the gas-phase protolysis TiH2Br2 + H2 → TiH3Br + HBr
functional: ωB97X-D3(BJ)
length of the newly formed Ti–H bond in the first product: 1.68 Å
Mayer bond order of the new Ti-H bond in the first product: 0.97
Hirshfeld partial charge on the Ti atom of the first product: 0.49 e
d(H–Br) of the new bond in the second product: 1.42 Å
MBO(H–Br) for the new bond in the second product: 0.99